Computed values

Task: estimate the RPBE on r2SCAN+rVV10 geometries result for a shorted PbTiO$_{3}$-based FeCAP (P4mm phase, (001) orientation) with Pd(001) electrodes (17 cation planes thick, ending in PbO, fcc Pd strained to fit the film, abrupt single-domain model) (remark: the same calculation in r2SCAN+rVV10 missed its lab check; includes any change in the interface's bonding).
Answer: n-type Schottky barrier for P away from the electrode relative to P toward it 0.73 eV

Q: What does r2SCAN give for the oxygen vacancy with 2 neighboring O replaced by 2 N near the interface between amorphous SiO$_{2}$ and amorphous InGaZnO$_{4}$ (model 2) (a-InGaZnO$_{4}$ side of interface 1, d = 6.6 Å) (remark: one site in one model; a metastable level in HSE06; the glass itself may hold the carrier; the same calculation in HSE06 missed its lab check)?
A: The +1/0 CTL referenced to the VBM of amorphous InGaZnO$_{4}$ is 0.40 eV.

Q: What does CCSD(T)//ωB97X-D3(BJ) give for gaseous GeH3(NEtMe) (name: (ethylmethylamino)germane) (remark: not checked against measurements)?
A: The vertical IP is 8.32 eV and the adiabatic ionization potential is 7.71 eV.

Task: estimate the RPBE + a Boltzmann size-effect model result for hexagonal LuIr$_{3}$B$_{2}$ (P6/mmm, No. 191) (single-crystalline, (0001) top surface, in-plane current with I ⟂ [11-20], specularity parameter p = 0 at all surfaces) (remark: not checked against measurements; its bulk resistivity comes from a calculation that missed its lab check; the phonons aren't converged; the lattice has imaginary phonons at 295 K in one or more functionals).
Answer: ρ$_{film}$ (5 nm, 295 K) 142 μΩ·cm, ρ$_{film}$ (10 nm, 295 K) 129 μΩ·cm and ρ$_{film}$ (20 nm, 295 K) 122 μΩ·cm